First-principles data

r2SCAN+rVV10 gives the reaction [C6H5N]H* + MoCl5 → [C6H5N]MoCl4* + HCl at a full inhibitor layer of aniline (bound by aniline → C6H6N* + H*; 1.4 per nm²) on dried amorphous SiO2, with strained, exposed Si and 1.4 free OH per nm² (1.45 nm² cell) (remark: not checked against measurements; one patch of a glass that a learned potential made; the slab has a lower form) a transition-state level, with the zero of energy at the separated reactants of 0.65 eV, a ΔE‡ (from the adsorbed state) of 1.80 eV, an energy change of reaction from isolated reactants to adsorbed products of -0.39 eV and a reaction energy between isolated reactants and isolated products of 0.02 eV.